Relaxed structures from a DFT study of Al substituting for Mo at the coincidence interface of tetragonal MoSi2(110) with two sheets of graphene

They can include metastable forms and reference structures, such as a clean host or a free molecule. Learned potentials proposed many of the starting structures, and made any amorphous part.

A periodic cell (AlMo26Si54), relaxed in r2SCAN+rVV10:
81
Lattice="9.5909 0 0 0 9.5909 0 4.7955 4.7955 11.7096" pbc="T T T"
Al 0 0.003 0.001
Mo 3.199 0.003 0
Mo 6.391 0.003 0.001
Mo 0 3.202 0.001
Mo 3.205 3.208 0.001
Mo 6.385 3.209 0
Mo -0.001 6.394 0
Mo 3.206 6.388 0.001
Mo 6.385 6.388 0.001
Si 1.645 1.648 1.301
Si 4.794 1.615 1.299
Si 7.945 1.649 1.301
Si 1.612 4.798 1.299
Si 4.795 4.798 1.295
Si 7.979 4.799 1.299
Si 1.645 7.948 1.301
Si 7.945 7.949 1.301
Si 4.795 7.981 1.299
Si 3.203 3.206 2.628
Si 6.386 3.207 2.628
Si 9.59 3.209 2.62
Si 3.203 6.39 2.627
Si 6.387 6.39 2.628
Si 9.591 6.387 2.619
Si 3.206 9.593 2.619
Si 6.384 9.594 2.62
Si 9.591 9.593 2.625
Mo 1.6 1.603 3.895
Mo 4.794 1.602 3.908
Mo 7.99 1.603 3.895
Mo 4.795 4.798 3.911
Mo 7.991 4.798 3.908
Mo 11.19 4.798 3.908
Mo 1.6 7.993 3.895
Mo 4.795 7.994 3.908
Mo 7.99 7.992 3.895
Si 3.193 3.197 5.199
Si 6.396 3.197 5.199
Si 9.59 3.199 5.19
Si 3.194 6.399 5.198
Si 6.396 6.4 5.199
Si 9.59 6.396 5.19
Si 3.196 9.593 5.19
Si 6.394 9.593 5.19
Si 9.59 9.593 5.189
Si 4.795 4.798 6.522
Si 7.991 4.798 6.521
Si 11.189 4.798 6.52
Si 4.795 7.995 6.52
Si 7.989 7.992 6.512
Si 11.192 7.992 6.512
Si 4.795 11.193 6.521
Si 7.989 11.195 6.512
Si 11.192 11.194 6.512
Mo 9.591 3.199 7.803
Mo 6.395 6.399 7.816
Mo 9.591 6.397 7.802
Mo 12.785 6.399 7.816
Mo 3.196 9.593 7.803
Mo 6.394 9.593 7.803
Mo 9.59 9.593 7.8
Mo 6.395 12.789 7.816
Mo 12.785 12.788 7.816
Si 4.794 4.798 9.086
Si 8.002 4.798 9.091
Si 11.179 4.798 9.091
Si 4.795 8.005 9.091
Si 7.998 8.001 9.083
Si 11.182 8.002 9.084
Si 4.795 11.182 9.091
Si 7.999 11.185 9.083
Si 11.183 11.186 9.083
Si 6.44 6.443 10.41
Si 9.591 6.41 10.412
Si 12.741 6.443 10.41
Si 6.407 9.593 10.412
Si 9.59 9.594 10.416
Si 12.774 9.594 10.412
Si 6.441 12.743 10.41
Si 12.741 12.744 10.41
Si 9.591 12.777 10.412

A periodic cell (AlC52Mo23Si48), relaxed in r2SCAN+rVV10 with the first 38 atoms held:
124
Lattice="9.0194 0 0 4.4882 7.8234 0 0.1431 -0.2157 21.3268" pbc="T T T"
C 0.229 -0.022 15.705
C 7.858 0.377 15.692
C 2.656 0.578 15.69
C 1.267 0.98 15.689
C 5.082 1.182 15.696
C 3.694 1.58 15.695
C 7.508 1.781 15.691
C 6.119 2.185 15.692
C 9.935 2.381 15.688
C 8.547 2.784 15.687
C 3.344 2.985 15.715
C 10.973 3.387 15.701
C 5.771 3.59 15.687
C 4.384 3.991 15.701
C 8.198 4.189 15.678
C 6.811 4.592 15.677
C 10.623 4.79 15.678
C 9.237 5.19 15.684
C 4.03 5.392 15.701
C 11.661 5.792 15.689
C 6.461 5.994 15.694
C 5.07 6.396 15.718
C 8.884 6.595 15.711
C 7.495 6.999 15.694
C 11.312 7.197 15.695
C 9.923 7.601 15.713
Si 2.821 0.325 19.046
Si 11.767 5.507 19.044
Si 7.336 0.313 19.058
Si 5.017 1.593 19.059
Si 9.534 1.587 19.059
Mo 2.789 2.919 19.106
Mo 7.305 2.905 19.115
Si 5.071 4.234 19.056
Si 9.578 4.234 19.067
Si 7.263 5.503 19.064
Mo 5.035 6.819 19.105
Mo 9.533 6.828 19.109
Si 2.656 0.528 2.212
Si 7.168 0.527 2.222
Si 4.895 1.825 2.212
Si 9.403 1.824 2.222
Mo 2.642 3.135 2.23
Mo 7.154 3.133 2.227
Si 4.901 4.441 2.223
Si 9.413 4.441 2.225
Si 7.139 5.735 2.223
Si 11.647 5.735 2.225
Mo 4.886 7.042 2.227
Mo 9.398 7.042 2.229
Mo 3.775 1.178 4.465
Mo 8.284 1.178 4.486
Si 1.521 2.487 4.478
Si 6.041 2.491 4.461
Si 3.761 3.784 4.479
Si 8.27 3.782 4.483
Mo 6.019 5.09 4.487
Mo 10.529 5.09 4.504
Si 3.768 6.399 4.483
Si 8.277 6.396 4.479
Si 5.996 7.689 4.461
Si 10.517 7.693 4.479
Si 2.646 0.528 6.658
Si 4.901 1.834 6.657
Mo 2.651 3.119 6.743
Mo 7.132 3.127 6.727
Mo 4.903 7.06 6.729
Mo 9.384 7.066 6.744
Si 7.172 0.534 6.767
Si 9.394 1.828 6.766
Si 9.41 4.446 6.762
Si 4.902 4.451 6.765
Si 7.131 5.734 6.766
Si 11.644 5.74 6.762
Al 3.776 1.181 8.901
Mo 8.284 1.186 8.913
Mo 6.012 5.094 8.911
Mo 10.526 5.093 8.899
Si 6.089 2.522 9.004
Si 10.491 2.575 9.025
Si 8.243 3.774 9.025
Si 3.714 3.87 9.024
Si 8.316 6.316 9.024
Si 12.807 6.418 9.027
Si 10.564 7.616 9.027
Si 5.944 7.667 9.01
C 4.065 0.015 12.415
C 2.677 0.418 12.408
C 6.492 0.615 12.416
C 5.103 1.017 12.415
C 8.92 1.219 12.401
C 7.529 1.62 12.41
C 2.328 1.823 12.406
C 9.958 2.223 12.403
C 4.754 2.421 12.413
C 3.367 2.825 12.41
C 7.18 3.024 12.42
C 5.794 3.424 12.414
C 9.606 3.626 12.403
C 8.218 4.027 12.411
C 3.016 4.228 12.408
C 10.646 4.63 12.398
C 5.441 4.828 12.394
C 4.052 5.231 12.407
C 7.867 5.432 12.412
C 6.48 5.834 12.399
C 10.293 6.034 12.411
C 8.904 6.434 12.419
C 12.72 6.635 12.411
C 11.331 7.036 12.417
C 6.126 7.238 12.408
C 4.739 7.638 12.412
Mo 3.919 0.96 21.312
Mo 8.431 0.956 21.315
Si 1.677 2.272 21.27
Si 6.189 2.271 21.269
Si 3.897 3.559 21.27
Si 8.408 3.557 21.273
Mo 6.164 4.87 21.316
Mo 10.675 4.871 21.313
Si 3.921 6.182 21.267
Si 8.431 6.184 21.272
Si 6.14 7.467 21.266
Si 10.651 7.468 21.27

A periodic cell (AlC52Mo23Si48), relaxed in r2SCAN+rVV10 with the first 38 atoms held:
124
Lattice="9.0194 0 0 4.4882 7.8234 0 0.1431 -0.2157 21.3268" pbc="T T T"
C 0.229 -0.022 15.705
C 7.858 0.377 15.692
C 2.656 0.578 15.69
C 1.267 0.98 15.689
C 5.082 1.182 15.696
C 3.694 1.58 15.695
C 7.508 1.781 15.691
C 6.119 2.185 15.692
C 9.935 2.381 15.688
C 8.547 2.784 15.687
C 3.344 2.985 15.715
C 10.973 3.387 15.701
C 5.771 3.59 15.687
C 4.384 3.991 15.701
C 8.198 4.189 15.678
C 6.811 4.592 15.677
C 10.623 4.79 15.678
C 9.237 5.19 15.684
C 4.03 5.392 15.701
C 11.661 5.792 15.689
C 6.461 5.994 15.694
C 5.07 6.396 15.718
C 8.884 6.595 15.711
C 7.495 6.999 15.694
C 11.312 7.197 15.695
C 9.923 7.601 15.713
Si 2.821 0.325 19.046
Si 11.767 5.507 19.044
Si 7.336 0.313 19.058
Si 5.017 1.593 19.059
Si 9.534 1.587 19.059
Mo 2.789 2.919 19.106
Mo 7.305 2.905 19.115
Si 5.071 4.234 19.056
Si 9.578 4.234 19.067
Si 7.263 5.503 19.064
Mo 5.035 6.819 19.105
Mo 9.533 6.828 19.109
Si 2.658 0.518 2.22
Si 7.167 0.517 2.21
Si 4.894 1.815 2.22
Si 9.405 1.814 2.211
Mo 2.645 3.123 2.225
Mo 7.152 3.124 2.228
Si 4.903 4.43 2.223
Si 9.412 4.431 2.221
Si 7.138 5.725 2.224
Si 11.649 5.725 2.221
Mo 4.889 7.031 2.227
Mo 9.395 7.033 2.224
Mo 3.775 1.163 4.482
Mo 8.285 1.163 4.462
Si 1.532 2.476 4.459
Si 6.032 2.472 4.476
Si 3.76 3.766 4.48
Si 8.271 3.769 4.477
Mo 6.019 5.074 4.501
Mo 10.529 5.074 4.483
Si 3.767 6.381 4.476
Si 8.279 6.383 4.48
Si 6.007 7.678 4.476
Si 10.507 7.674 4.458
Si 7.158 0.508 6.655
Si 9.41 1.813 6.656
Mo 2.623 3.106 6.724
Mo 7.162 3.098 6.741
Mo 4.875 7.047 6.739
Mo 9.414 7.036 6.722
Si 2.663 0.512 6.76
Si 4.886 1.807 6.761
Si 4.901 4.426 6.756
Si 9.414 4.43 6.765
Si 7.134 5.719 6.757
Si 11.643 5.714 6.764
Mo 3.776 1.154 8.902
Al 8.28 1.166 8.902
Mo 6.011 5.074 8.89
Mo 10.529 5.068 8.912
Si 1.583 2.498 9.006
Si 5.975 2.551 9.019
Si 3.736 3.748 9.012
Si 8.219 3.85 9.031
Si 3.808 6.296 9.026
Si 8.299 6.39 9.014
Si 6.056 7.594 9.018
Si 10.458 7.64 9.001
C 0.333 0.006 12.428
C 4.149 0.206 12.428
C 2.76 0.608 12.429
C 6.576 0.807 12.431
C 5.186 1.209 12.435
C 9.002 1.409 12.43
C 7.613 1.811 12.437
C 2.41 2.012 12.432
C 10.041 2.412 12.426
C 4.837 2.613 12.438
C 3.449 3.015 12.432
C 7.263 3.214 12.442
C 5.876 3.614 12.432
C 9.688 3.816 12.419
C 8.3 4.217 12.429
C 3.098 4.418 12.414
C 10.727 4.82 12.402
C 5.523 5.019 12.408
C 4.134 5.422 12.416
C 7.95 5.622 12.421
C 6.562 6.024 12.411
C 10.375 6.225 12.415
C 8.987 6.625 12.426
C 12.802 6.825 12.419
C 11.413 7.228 12.423
C 6.21 7.429 12.423
Mo 3.919 0.955 21.312
Mo 8.431 0.951 21.312
Si 1.68 2.267 21.267
Si 6.187 2.266 21.271
Si 3.898 3.553 21.268
Si 8.407 3.552 21.273
Mo 6.164 4.864 21.314
Mo 10.675 4.865 21.313
Si 3.922 6.176 21.267
Si 8.43 6.179 21.27
Si 6.143 7.462 21.268
Si 10.649 7.462 21.267

A periodic cell (AlC52Mo23Si48), relaxed in r2SCAN+rVV10 with the first 38 atoms held:
124
Lattice="9.0194 0 0 4.4882 7.8234 0 0.1431 -0.2157 21.3268" pbc="T T T"
C 0.229 -0.022 15.705
C 7.858 0.377 15.692
C 2.656 0.578 15.69
C 1.267 0.98 15.689
C 5.082 1.182 15.696
C 3.694 1.58 15.695
C 7.508 1.781 15.691
C 6.119 2.185 15.692
C 9.935 2.381 15.688
C 8.547 2.784 15.687
C 3.344 2.985 15.715
C 10.973 3.387 15.701
C 5.771 3.59 15.687
C 4.384 3.991 15.701
C 8.198 4.189 15.678
C 6.811 4.592 15.677
C 10.623 4.79 15.678
C 9.237 5.19 15.684
C 4.03 5.392 15.701
C 11.661 5.792 15.689
C 6.461 5.994 15.694
C 5.07 6.396 15.718
C 8.884 6.595 15.711
C 7.495 6.999 15.694
C 11.312 7.197 15.695
C 9.923 7.601 15.713
Si 2.821 0.325 19.046
Si 11.767 5.507 19.044
Si 7.336 0.313 19.058
Si 5.017 1.593 19.059
Si 9.534 1.587 19.059
Mo 2.789 2.919 19.106
Mo 7.305 2.905 19.115
Si 5.071 4.234 19.056
Si 9.578 4.234 19.067
Si 7.263 5.503 19.064
Mo 5.035 6.819 19.105
Mo 9.533 6.828 19.109
Si 2.665 0.52 2.22
Si 7.177 0.519 2.223
Si 4.903 1.814 2.219
Si 9.412 1.814 2.223
Mo 2.65 3.122 2.225
Mo 7.163 3.12 2.228
Si 4.909 4.43 2.211
Si 9.421 4.43 2.221
Si 7.148 5.727 2.211
Si 11.657 5.727 2.22
Mo 4.895 7.037 2.227
Mo 9.407 7.036 2.224
Mo 3.788 1.164 4.482
Mo 8.297 1.164 4.501
Si 1.538 2.473 4.48
Si 6.046 2.47 4.476
Si 3.766 3.764 4.458
Si 8.286 3.768 4.476
Mo 6.032 5.077 4.463
Mo 10.542 5.076 4.483
Si 3.778 6.385 4.476
Si 8.298 6.388 4.459
Si 6.018 7.681 4.476
Si 10.527 7.679 4.48
Mo 2.677 3.128 6.723
Mo 7.157 3.136 6.739
Si 4.908 4.422 6.656
Si 7.161 5.725 6.657
Mo 4.912 7.013 6.742
Mo 9.394 7.016 6.724
Si 2.677 0.52 6.759
Si 7.184 0.516 6.758
Si 4.905 1.802 6.759
Si 9.417 1.81 6.756
Si 9.435 4.426 6.764
Si 11.657 5.721 6.766
Mo 3.795 1.153 8.901
Mo 8.303 1.171 8.892
Al 6.03 5.073 8.905
Mo 10.551 5.07 8.912
Si 1.488 -0.058 9.019
Si 6.092 2.382 9.014
Si 1.567 2.482 9.015
Si 3.722 3.724 9
Si 8.34 3.69 9.023
Si 8.357 6.408 9.007
Si 12.757 6.468 9.038
Si 10.512 7.661 9.014
C 9.1 -0.046 12.431
C 3.896 0.155 12.424
C 2.507 0.557 12.429
C 6.323 0.756 12.424
C 4.934 1.159 12.428
C 8.75 1.357 12.408
C 7.36 1.76 12.42
C 2.158 1.963 12.429
C 9.79 2.363 12.412
C 4.584 2.563 12.444
C 3.197 2.965 12.444
C 7.01 3.164 12.432
C 5.623 3.566 12.439
C 9.437 3.765 12.409
C 8.048 4.166 12.418
C 2.847 4.368 12.43
C 10.476 4.769 12.405
C 5.272 4.969 12.434
C 3.883 5.371 12.436
C 7.697 5.571 12.42
C 6.309 5.973 12.428
C 10.124 6.174 12.413
C 8.735 6.574 12.422
C 12.551 6.774 12.431
C 11.162 7.177 12.425
C 5.958 7.377 12.43
Mo 3.923 0.955 21.312
Mo 8.435 0.952 21.312
Si 1.682 2.267 21.268
Si 6.193 2.265 21.271
Si 3.901 3.553 21.266
Si 8.413 3.551 21.273
Mo 6.169 4.865 21.313
Mo 10.68 4.866 21.314
Si 3.925 6.178 21.268
Si 8.436 6.181 21.269
Si 6.146 7.464 21.268
Si 10.655 7.464 21.268

A periodic cell (AlC52Mo23Si48), relaxed in r2SCAN+rVV10 with the first 38 atoms held:
124
Lattice="9.0194 0 0 4.4882 7.8234 0 0.1431 -0.2157 21.3268" pbc="T T T"
C 0.229 -0.022 15.705
C 7.858 0.377 15.692
C 2.656 0.578 15.69
C 1.267 0.98 15.689
C 5.082 1.182 15.696
C 3.694 1.58 15.695
C 7.508 1.781 15.691
C 6.119 2.185 15.692
C 9.935 2.381 15.688
C 8.547 2.784 15.687
C 3.344 2.985 15.715
C 10.973 3.387 15.701
C 5.771 3.59 15.687
C 4.384 3.991 15.701
C 8.198 4.189 15.678
C 6.811 4.592 15.677
C 10.623 4.79 15.678
C 9.237 5.19 15.684
C 4.03 5.392 15.701
C 11.661 5.792 15.689
C 6.461 5.994 15.694
C 5.07 6.396 15.718
C 8.884 6.595 15.711
C 7.495 6.999 15.694
C 11.312 7.197 15.695
C 9.923 7.601 15.713
Si 2.821 0.325 19.046
Si 11.767 5.507 19.044
Si 7.336 0.313 19.058
Si 5.017 1.593 19.059
Si 9.534 1.587 19.059
Mo 2.789 2.919 19.106
Mo 7.305 2.905 19.115
Si 5.071 4.234 19.056
Si 9.578 4.234 19.067
Si 7.263 5.503 19.064
Mo 5.035 6.819 19.105
Mo 9.533 6.828 19.109
Si 2.663 0.522 2.225
Si 7.172 0.521 2.223
Si 4.898 1.816 2.225
Si 9.409 1.815 2.223
Mo 2.649 3.122 2.23
Mo 7.156 3.123 2.228
Si 4.907 4.432 2.223
Si 9.415 4.432 2.213
Si 7.143 5.729 2.223
Si 11.655 5.729 2.212
Mo 4.894 7.037 2.227
Mo 9.4 7.039 2.229
Mo 3.782 1.167 4.505
Mo 8.292 1.167 4.487
Si 1.53 2.473 4.479
Si 6.041 2.475 4.484
Si 3.77 3.77 4.479
Si 8.269 3.766 4.462
Mo 6.026 5.078 4.487
Mo 10.536 5.079 4.465
Si 3.784 6.391 4.462
Si 8.282 6.387 4.48
Si 6.011 7.682 4.484
Si 10.522 7.684 4.48
Mo 2.64 3.139 6.744
Mo 7.178 3.131 6.729
Si 9.41 4.424 6.658
Si 11.664 5.73 6.659
Mo 4.876 7.022 6.73
Mo 9.415 7.015 6.745
Si 2.667 0.518 6.764
Si 7.179 0.524 6.767
Si 4.9 1.812 6.763
Si 9.408 1.806 6.767
Si 4.917 4.43 6.768
Si 7.138 5.724 6.769
Mo 3.785 1.165 8.901
Mo 8.297 1.163 8.913
Mo 6.027 5.073 8.916
Al 10.536 5.076 8.902
Si 5.994 -0.058 9.025
Si 1.577 2.386 9.025
Si 6.068 2.485 9.027
Si 3.821 3.683 9.026
Si 8.222 3.736 9.006
Si 3.835 6.415 9.011
Si 8.236 6.467 9.029
Si 5.991 7.664 9.029
C 5.431 -0.118 12.42
C 4.042 0.282 12.412
C 7.856 0.481 12.4
C 6.468 0.884 12.413
C 1.264 1.085 12.41
C 8.894 1.488 12.396
C 3.689 1.686 12.403
C 2.3 2.087 12.412
C 6.117 2.289 12.414
C 4.729 2.69 12.407
C 8.542 2.892 12.415
C 7.155 3.292 12.421
C 10.968 3.491 12.413
C 9.581 3.894 12.414
C 4.377 4.092 12.406
C 2.988 4.493 12.409
C 6.806 4.696 12.41
C 5.415 5.097 12.402
C 9.232 5.298 12.416
C 7.843 5.7 12.416
C 11.658 5.897 12.41
C 10.27 6.301 12.415
C 5.065 6.501 12.414
C 12.697 6.901 12.41
C 7.492 7.102 12.417
C 6.103 7.504 12.413
Mo 3.921 0.956 21.312
Mo 8.434 0.952 21.315
Si 1.681 2.267 21.271
Si 6.19 2.266 21.271
Si 3.901 3.553 21.27
Si 8.409 3.551 21.271
Mo 6.167 4.866 21.316
Mo 10.677 4.866 21.313
Si 3.925 6.179 21.266
Si 8.432 6.181 21.273
Si 6.145 7.465 21.268
Si 10.652 7.465 21.271

A periodic cell (AlC52Mo23Si48), relaxed in r2SCAN+rVV10 with the first 38 atoms held:
124
Lattice="9.0194 0 0 4.4882 7.8234 0 0.1431 -0.2157 21.3268" pbc="T T T"
C 0.229 -0.022 15.705
C 7.858 0.377 15.692
C 2.656 0.578 15.69
C 1.267 0.98 15.689
C 5.082 1.182 15.696
C 3.694 1.58 15.695
C 7.508 1.781 15.691
C 6.119 2.185 15.692
C 9.935 2.381 15.688
C 8.547 2.784 15.687
C 3.344 2.985 15.715
C 10.973 3.387 15.701
C 5.771 3.59 15.687
C 4.384 3.991 15.701
C 8.198 4.189 15.678
C 6.811 4.592 15.677
C 10.623 4.79 15.678
C 9.237 5.19 15.684
C 4.03 5.392 15.701
C 11.661 5.792 15.689
C 6.461 5.994 15.694
C 5.07 6.396 15.718
C 8.884 6.595 15.711
C 7.495 6.999 15.694
C 11.312 7.197 15.695
C 9.923 7.601 15.713
Si 2.821 0.325 19.046
Si 11.767 5.507 19.044
Si 7.336 0.313 19.058
Si 5.017 1.593 19.059
Si 9.534 1.587 19.059
Mo 2.789 2.919 19.106
Mo 7.305 2.905 19.115
Si 5.071 4.234 19.056
Si 9.578 4.234 19.067
Si 7.263 5.503 19.064
Mo 5.035 6.819 19.105
Mo 9.533 6.828 19.109
Si 2.653 0.523 2.213
Si 7.173 0.525 2.224
Si 4.898 1.823 2.214
Si 9.405 1.818 2.219
Mo 2.644 3.127 2.217
Mo 7.154 3.127 2.224
Si 4.903 4.435 2.22
Si 9.411 4.431 2.215
Si 7.136 5.728 2.226
Si 11.655 5.731 2.215
Mo 4.889 7.038 2.224
Mo 9.398 7.039 2.243
Mo 3.775 1.173 4.471
Mo 8.293 1.174 4.482
Si 1.534 2.484 4.466
Si 6.03 2.481 4.468
Si 3.754 3.769 4.466
Si 8.278 3.773 4.47
Mo 6.014 5.079 4.483
Mo 10.532 5.08 4.472
Si 3.768 6.385 4.469
Si 8.27 6.385 4.48
Si 6.007 7.691 4.469
Si 10.525 7.691 4.48
Si 2.675 0.474 6.729
Si 4.927 1.779 6.727
Mo 7.153 3.127 6.714
Si 9.38 4.473 6.734
Si 11.63 5.777 6.734
Mo 4.886 7.038 6.716
Mo 9.397 7.037 6.708
Si 7.178 0.529 6.773
Si 9.369 1.799 6.775
Si 4.936 4.455 6.776
Si 7.127 5.723 6.774
Al 2.643 3.126 6.89
Mo 3.741 1.231 8.818
Mo 10.569 5.013 8.831
Mo 8.28 1.176 8.927
Mo 6.018 5.088 8.928
Si 6.039 2.504 9.006
Si 8.259 3.753 9.021
Si 3.791 6.391 9.024
Si 8.327 6.414 9.03
Si 5.979 7.695 9.014
Si 10.471 7.657 9.029
Si 10.545 2.477 9.206
Si 3.765 3.771 9.201
C 0.277 -0.082 12.428
C 4.092 0.12 12.434
C 2.704 0.522 12.434
C 6.518 0.719 12.432
C 5.13 1.122 12.44
C 8.946 1.322 12.416
C 7.556 1.724 12.423
C 2.355 1.927 12.445
C 9.986 2.327 12.429
C 4.782 2.526 12.447
C 7.207 3.128 12.436
C 5.821 3.528 12.436
C 9.633 3.731 12.43
C 8.245 4.13 12.429
C 3.042 4.332 12.443
C 10.672 4.734 12.431
C 5.468 4.933 12.417
C 4.079 5.336 12.435
C 7.895 5.536 12.424
C 6.507 5.938 12.412
C 10.32 6.138 12.434
C 8.931 6.538 12.434
C 12.747 6.738 12.432
C 11.358 7.14 12.435
C 6.154 7.343 12.423
C 3.394 2.929 12.454
Mo 3.921 0.955 21.31
Mo 8.432 0.954 21.315
Si 1.679 2.27 21.267
Si 6.189 2.267 21.268
Si 3.898 3.555 21.267
Si 8.407 3.554 21.27
Mo 6.164 4.867 21.316
Mo 10.674 4.871 21.311
Si 3.922 6.181 21.264
Si 8.43 6.182 21.273
Si 6.142 7.465 21.265
Si 10.652 7.466 21.271

A periodic cell (AlC52Mo23Si48), relaxed in r2SCAN+rVV10 with the first 38 atoms held:
124
Lattice="9.0194 0 0 4.4882 7.8234 0 0.1431 -0.2157 21.3268" pbc="T T T"
C 0.229 -0.022 15.705
C 7.858 0.377 15.692
C 2.656 0.578 15.69
C 1.267 0.98 15.689
C 5.082 1.182 15.696
C 3.694 1.58 15.695
C 7.508 1.781 15.691
C 6.119 2.185 15.692
C 9.935 2.381 15.688
C 8.547 2.784 15.687
C 3.344 2.985 15.715
C 10.973 3.387 15.701
C 5.771 3.59 15.687
C 4.384 3.991 15.701
C 8.198 4.189 15.678
C 6.811 4.592 15.677
C 10.623 4.79 15.678
C 9.237 5.19 15.684
C 4.03 5.392 15.701
C 11.661 5.792 15.689
C 6.461 5.994 15.694
C 5.07 6.396 15.718
C 8.884 6.595 15.711
C 7.495 6.999 15.694
C 11.312 7.197 15.695
C 9.923 7.601 15.713
Si 2.821 0.325 19.046
Si 11.767 5.507 19.044
Si 7.336 0.313 19.058
Si 5.017 1.593 19.059
Si 9.534 1.587 19.059
Mo 2.789 2.919 19.106
Mo 7.305 2.905 19.115
Si 5.071 4.234 19.056
Si 9.578 4.234 19.067
Si 7.263 5.503 19.064
Mo 5.035 6.819 19.105
Mo 9.533 6.828 19.109
Si 2.659 0.517 2.214
Si 7.173 0.521 2.22
Si 4.904 1.817 2.214
Si 9.405 1.814 2.225
Mo 2.648 3.125 2.244
Mo 7.158 3.124 2.225
Si 4.91 4.435 2.226
Si 9.412 4.433 2.216
Si 7.143 5.728 2.221
Si 11.656 5.733 2.216
Mo 4.892 7.036 2.224
Mo 9.402 7.037 2.217
Mo 3.783 1.165 4.471
Mo 8.285 1.164 4.482
Si 1.522 2.47 4.48
Si 6.04 2.47 4.469
Si 3.776 3.776 4.48
Si 8.279 3.777 4.471
Mo 6.032 5.083 4.483
Mo 10.534 5.082 4.475
Si 3.769 6.389 4.471
Si 8.293 6.393 4.47
Si 6.016 7.681 4.469
Si 10.513 7.678 4.469
Si 2.633 0.554 6.731
Si 4.885 1.859 6.728
Mo 2.651 3.12 6.71
Mo 7.16 3.12 6.715
Si 9.436 4.381 6.738
Si 11.688 5.685 6.737
Mo 4.895 7.033 6.716
Si 7.212 0.538 6.777
Si 9.403 1.808 6.772
Si 4.918 4.434 6.772
Si 7.109 5.703 6.779
Al 9.406 7.031 6.896
Mo 3.833 1.08 8.823
Mo 10.502 5.136 8.836
Mo 8.306 1.177 8.928
Mo 6.008 5.071 8.927
Si 1.588 2.496 9.037
Si 6.069 2.459 9.002
Si 3.724 3.729 9.033
Si 8.248 3.778 9.022
Si 12.799 6.413 9.018
Si 6.01 7.653 9.013
Si 8.28 6.368 9.205
Si 10.539 7.676 9.206
C 0.155 -0.019 12.418
C 3.97 0.183 12.441
C 2.582 0.586 12.428
C 6.396 0.783 12.436
C 5.008 1.186 12.441
C 8.824 1.386 12.406
C 7.434 1.788 12.421
C 2.232 1.99 12.426
C 9.864 2.391 12.415
C 4.658 2.59 12.434
C 3.271 2.993 12.431
C 7.085 3.191 12.433
C 5.698 3.591 12.424
C 9.511 3.794 12.42
C 8.123 4.193 12.429
C 2.919 4.396 12.422
C 10.549 4.798 12.423
C 5.346 4.996 12.404
C 3.956 5.4 12.418
C 7.773 5.599 12.432
C 6.384 6.002 12.415
C 10.198 6.201 12.443
C 8.809 6.602 12.447
C 12.625 6.802 12.425
C 11.235 7.204 12.439
C 6.032 7.405 12.421
Mo 3.92 0.959 21.311
Mo 8.433 0.952 21.315
Si 1.68 2.268 21.271
Si 6.191 2.267 21.268
Si 3.901 3.555 21.271
Si 8.41 3.552 21.271
Mo 6.167 4.866 21.316
Mo 10.679 4.864 21.312
Si 3.924 6.178 21.265
Si 8.433 6.181 21.27
Si 6.143 7.465 21.265
Si 10.652 7.464 21.268
